Simulation summary

non-crystalline Al2O3 layer over a non-crystalline In3GaZn2O8 underlayer, added F atom (bonded to 3 In at 2.20 to 2.27 Å; 6.8 Å into the amorphous In3GaZn2O8 from the interface) at an O vacancy with added 2 F (charge 0; 6.6 Å into the amorphous In3GaZn2O8 from the interface) in a stack / PBEsol ΔSCF on HSE06 geometries (remark: atoms' shifts narrowly missed their lab check; one small model of the interface; includes a wider rearrangement of the stack) / binding energy (BE) of fluorine 1s electrons referred to the top of the valence band of amorphous In3GaZn2O8, calibrated using one measured line 683.30 eV
bare (-111) surface of monoclinic HfO2, F atom (bonded to Hf of the surface; F-surface Hf 2.03 Å) of reacted NF3 (split into NO (with O from the slab, with no bond to the surface) and 3 × F (on Hf)), adsorbate coverage of 0.76 per nm² / PBEsol ΔSCF on r²SCAN+rVV10 geometries (remark: its lab check passed, but had no case like this; other products may be lower) / F 1s binding energy (referenced to the vacuum level of the adsorbate-free surface, calibrated to one measured line) 689.24 eV
TiN(111), with a full layer of O in the places of the next N, and H on one O in three, F atom (in C4HF5, which has no bond to the surface; bonded to C; F-C 1.32 Å; one of 4 alike) of reacted hexafluorobutadiene (split into C4HF5 (with H from the slab, with no bond to the surface) and HF (with H from the slab, with no bond to the surface)), coverage 1.08 per nm² / PBEsol ΔSCF on r²SCAN+rVV10 geometries (remark: its lab check passed, but had no case like this; an idealized termination; other products may be lower) / fluorine 1s electron binding energy below the Fermi level after calibration against a single experimental peak 687.56 eV
bare amorphous InGaZnO4, F atom (bonded to C; F-C 1.39 Å) of intact adsorbed hexafluorobutadiene, coverage 0.86 per nm² / PBEsol ΔSCF on r²SCAN+rVV10 geometries (remark: its lab check passed, but had no case like this; one small patch, and a learned potential made the glass; a bond of the surface opens) / F 1s binding energy (referenced to the vacuum level of the adsorbate-free surface, calibrated to one measured line) 691.46 eV
SiO2 (amorphous, 4.1 surface OH per nm²), F atom (bonded to Si of the surface) of reacted F2 (split into F (on Si) and FHO (with OH from the slab, with no bond to the surface)), adsorbate coverage of 0.69 per nm² / PBEsol ΔSCF on r²SCAN+rVV10 geometries (remark: its lab check passed, but had no case like this; one small patch, and a learned potential made the glass; the surface is metastable, as it has a lower form; other products may be lower) / F 1s binding energy (referenced to the vacuum level of the adsorbate-free surface, calibrated to one measured line) 692.38 eV
F-terminated amorphous Al2O3 (7.2 F nm⁻²), surface F atom (bonded to Al, and to Zr of the adsorbate; 0.3 Å above the adsorbate-free surface's top heavy atom) beside intact adsorbed ZrCl4, adsorbate coverage of 0.90 per nm² / HSE06 ΔSCF on r²SCAN+rVV10 geometries (remark: its lab check passed, but had no case like this; one small patch, and a learned potential made the glass; the surface is metastable, as it has a lower form; a bond of the surface opens) / F 1s binding energy (referenced to the vacuum level of the adsorbate-free surface, calibrated to one measured line) 691.75 eV
bare Si(100) in the p(2×2) buckled-dimer reconstruction, F atom (bonded to Si of the surface; one of 2 alike) of reacted octafluorocyclobutane (split into C4F6 (with no bond to the surface) and 2 × F (on Si)), adsorbate coverage of 0.85 per nm² / PBEsol ΔSCF on r²SCAN+rVV10 geometries (remark: its lab check passed, but had no case like this; other products may be lower) / F 1s binding energy (referenced to the vacuum level of the adsorbate-free surface, calibrated to one measured line) 690.37 eV
gaseous tin tetrafluoride (SnF4), F atom (bonded to Sn; one of 4 alike), isolated gas-phase molecule / PBEsol ΔSCF on r²SCAN+rVV10 geometries / F 1s core ionization energy (vacuum-level reference, calibrated using one measured peak) 692.90 eV / F 1s binding energy shift relative to F bonded to H in gas-phase HF -1.40 eV
Ru(0001) with one hcp-bound O atom per four top-layer Ru atoms (2×2 periodicity), F atom (in a molecule with no bond to the surface; bonded to Cl; F-Cl 1.70 Å) of intact adsorbed ClF3, adsorbate coverage of 0.99 per nm² / PBEsol ΔSCF on r²SCAN+rVV10 geometries (remark: its lab check passed, but had no case like this; partly dissociated, with a bond stretched by over 18%; at best metastable, as a reacted form is lower; a charge-transfer final state, so the main line may lie higher) / fluorine 1s electron binding energy below the Fermi level after calibration against a single experimental peak 683.17 eV
bare NiAl(110), F atom (bonded to 2 Al of the surface) of reacted SF4 (split into S (on Al and Ni), 2 × F (on Al and Ni) and 2 × F (on Al)), coverage 1.08 per nm² / RPBE ΔSCF on r²SCAN+rVV10 geometries (remark: its lab check passed, but had no case like this; other products may be lower) / fluorine 1s electron binding energy below the Fermi level after calibration against a single experimental peak 684.92 eV
bare (-111) surface of monoclinic ZrO2, F atom (bonded to Zr of the surface) of reacted XeF2 (split into Xe (on Zr) and 2 × F (on Zr)), adsorbate coverage of 0.75 per nm² / PBEsol ΔSCF on r²SCAN+rVV10 geometries (remark: its lab check passed, but had no case like this; other products may be lower) / F 1s binding energy (referenced to the vacuum level of the adsorbate-free surface, calibrated to one measured line) 688.77 eV
Ir(111) surface with a 1/4 ML (2×2) oxygen overlayer in fcc hollow sites, F atom (in a molecule with no bond to the surface; bonded to Cl; F-Cl 1.69 Å) of intact adsorbed ClF3, adsorbate coverage of 0.98 per nm² / PBEsol ΔSCF on r²SCAN+rVV10 geometries (remark: its lab check passed, but had no case like this; partly dissociated, with a bond stretched by over 18%; at best metastable, as a reacted form is lower; a charge-transfer final state, so the main line may lie higher) / fluorine 1s electron binding energy below the Fermi level after calibration against a single experimental peak 683.18 eV
F/AlN(0001) at θ = 0.75 F per surface Al, surface F atom (bonded to 2 Al; 0.5 Å below the surface's top heavy atom; one of 6 alike) / r²SCAN ΔSCF on r²SCAN+rVV10 geometries (remark: its lab check passed, but had no case like this; the slab has an unscreened polarization field) / F 1s core ionization energy (vacuum-level reference, calibrated using one measured peak) 692.13 eV
uncovered (111) face of copper, F atom (bonded to 2 Cu of the surface; one of 3 alike) of reacted SF6 (split into F3S (with no bond to the surface) and 3 × F (on Cu)), adsorbate coverage of 1.14 per nm² / r²SCAN ΔSCF on r²SCAN+rVV10 geometries (remark: its lab check passed, but had no case like this; other products may be lower) / fluorine 1s electron binding energy below the Fermi level after calibration against a single experimental peak 683.20 eV
bare RuAl(110), F atom (bonded to C, and to Ru of the surface) of intact adsorbed CF3, coverage 1.00 per nm² / PBEsol ΔSCF on r²SCAN+rVV10 geometries (remark: its lab check passed, but had no case like this; at best metastable, as a reacted form is lower) / fluorine 1s electron binding energy below the Fermi level after calibration against a single experimental peak 685.52 eV
Al2O3 (amorphous) on Ga2O3(-201) (β phase), added F atom (bonded to 3 Ga at 1.95 to 2.19 Å; 1.1 Å into the β-Ga2O3 from the interface) at an O vacancy with added F (charge +1; 1.1 Å into the β-Ga2O3 from the interface) in a stack / PBEsol ΔSCF on HSE06 geometries (remark: atoms' shifts narrowly missed their lab check; one small model of the interface; the glass has partly ordered) / core-level F 1s binding energy (from the valence band maximum of β-Ga2O3, calibrated to one measured line) 684.91 eV